Computed values

formula & symmetry & theory & resistivity times mean free path along worst axis [×10⁻¹⁶ Ω m²] & spin polarisation of current [%] \\
\hline
CoTa2P & P2_1/m & r2SCAN & 27.7 & 24 \\